Simulation summary

According to r²SCAN, Nb2TaC3 (space group Immm) has a density of 9.948 g cm⁻³, an average nearest-neighbor distance of 2.227 Å, a unit-cell parameter a of 3.166 Å, a unit-cell edge length b of 4.468 Å, a c lattice constant of 9.505 Å and an average Ta-site bond length (6 nearest neighbors) of 2.225 Å.
At the r²SCAN level, SrLaAg2As2 (space group P-3m1) shows a density of 6.689 g cm⁻³, an average nearest-neighbor distance of 2.829 Å, a unit-cell parameter a of 4.488 Å, a c lattice constant of 8.427 Å and an average As-site bond length (3 nearest neighbors) of 2.595 Å.
At the HSE level, Ag2Cu2TiSe4 (space group I-42m) shows a density of 5.681 g cm⁻³, an average nearest-neighbor distance of 2.474 Å, a unit-cell parameter a of 5.793 Å, a c lattice constant of 12.31 Å and an average Se-site bond length (5 nearest neighbors) of 2.537 Å.
According to r²SCAN, Sr2ScAgF8 (space group I4/mmm) has a density of 4.610 g cm⁻³, an average nearest-neighbor distance of 2.259 Å, a unit-cell parameter a of 5.662 Å, a c lattice constant of 10.79 Å and an average Sc-site bond length (8 nearest neighbors) of 2.178 Å.